First-principles data

Compound; Case; Functional; Remark; Electron affinity (EA) [eV]
ordered Zr0.5Ti0.5Se2; freestanding sheet, strained +1.6% along both in-plane axes; DFT-PBE; -; 5.4
W3Se5S; freestanding sheet, strained +0.5% along both in-plane axes; revPBE; doubtful; 3.5
GaN; freestanding sheet; DFT-PBE; -; 3.2
HfZrSeS3O2; sheet, -2% biaxial strain in its plane; DFT (LDA); doubtful; 4.5
BiInSb2Te6; freestanding sheet, strained +1.2% along both in-plane axes; PBE+D3; doubtful; 4.6
Hf2ZrSe6; freestanding sheet, strained +3% along both in-plane axes; PBE0@PBE; -; 4.2
Bi2As2Se3TeS2; freestanding sheet; DFT-PBE; -; 5.1
ordered GeS0.5Se0.5; freestanding sheet, strained +2% along both in-plane axes; DFT-PBEsol; -; 3.5
GeSSe; freestanding sheet; DFT-r2SCAN; doubtful; 5.9
Zr2SSe3; sheet; DFT-PBE; -; 5.5
ordered In0.5Ga0.5Se; freestanding sheet, -0.8% in-plane uniaxial strain perpendicular to the shortest lattice vector; DFT (LDA); doubtful; 4.8
WSeTe; freestanding sheet; DFT-r2SCAN; -; 3.6